DFT results

With r²SCAN+rVV10 with HSE06 band edges, we obtain for a Pd substitutional on Sb in BiSbTe3 (space group #10) (an ordered alloy) (remark: this method missed its lab check) a highest stable charge state of 0.00 e.